First-principles data

* In₅GaN₆ (space group P31m): PET-MAD-S 1.6 (machine-learned potential) energy of formation -0.20 eV per atom
* GeBi2Te4 (space group R3m), sheet, 1 layer: rVV10 energy of formation -0.11 eV per atom